Computed values

At the rev-vdW-DF2 level, Nb_4 cluster supported on a MoS2 monolayer (lowest-energy geometry found, no chemical reaction with the support) (remark: the same calculation in r2SCAN+rVV10 missed its lab check; rests on an intact structure that is metastable against reacting with the surface; the program warned about an electronic state) shows a mean adsorption energy per atom relative to free atoms (positive = exothermic) of 4.96 eV.